DFT results

1. Si vacancy with added H near the interface of SiO2 on Si0.75Ge0.25(001) strained to Si, 0.9 Å from interface 1 on the Si0.75Ge0.25 side: TASK (remark: one site in one model; one charge is only metastable; the passivant doesn't stay bonded at the defect; the defect moves or rebonds away from this site; includes a wider rearrangement of the stack; the same calculation in HSE06 missed its lab check) ε(+1/0) − E_VBM, Si0.75Ge0.25 -0.24 eV